Computed values

formula	space group	system	theory	result
PdCo₂	P6̄2m	V(Co) (q = 0) defect (next to 6 Co and 6 Pd), periodic cell with 36 atoms	r²SCAN	density of states within about 0.4 eV of the Fermi level 0.833 states/eV per atom; spin polarisation near the Fermi level -67.91 %; net spin moment of the cell 47.13 μB; largest spin moment on one atom 2.077 μB
GaNi₂V	P6₃/mmc	-	LDA	density of states within about 0.4 eV of the Fermi level 0.803 states/eV per atom
SnGe₇	Pm	-	rev-vdW-DF2	density of states within about 0.4 eV of the Fermi level 0.085 states/eV per atom
Al₆CoRh₂Ru₃	C2/m	Pt(Ru) defect (site 1 of 2), on 1 of 6 sublattice sites	r2SCAN+SOC	density of states within about 0.4 eV of the Fermi level 0.234 states/eV per atom
Al₃Fe₅	Im3̄m	Fe(Al) (q = 0) defect, periodic cell with 32 atoms	BEEF-vdW	density of states within about 0.4 eV of the Fermi level 1.137 states/eV per atom; spin polarisation near the Fermi level -45.99 %; net spin moment of the cell 39.98 μB; largest spin moment on one atom 2.564 μB
L12 ZrAl3	Pm-3m	Nb substituting for Zr, 1 in 8	PBEsol	density of states within about 0.4 eV of the Fermi level 0.455 states/eV per atom
CuLaCa₂	P4mm	Au(Cu) defect, on 1 of 8 sublattice sites	WC	density of states within about 0.4 eV of the Fermi level 1.138 states/eV per atom
Sn₄Zn₃CuBa₂	C222	Bi(Sn) defect (site 1 of 3), on 1 of 12 sublattice sites	r²SCAN	density of states within about 0.4 eV of the Fermi level 0.316 states/eV per atom
Al₅PtCo₂Ir₂	C2/m	-	r²SCAN	density of states within about 0.4 eV of the Fermi level 0.343 states/eV per atom
Ni₂FeGeO₆	R3	V(Ge) (q = 0) defect, periodic cell with 40 atoms	MS1	density of states within about 0.4 eV of the Fermi level 0.179 states/eV per atom; spin polarisation near the Fermi level 78.24 %; net spin moment of the cell 28 μB; largest spin moment on one atom 4.108 μB
ScTeS	Cmcm	-	optPBE-vdW	density of states within about 0.4 eV of the Fermi level 0.307 states/eV per atom
Rh₃Ir	I4/mmm	Ru(Rh) defect (site 1 of 2), on 1 of 24 sublattice sites	HSE06	density of states within about 0.4 eV of the Fermi level 0.856 states/eV per atom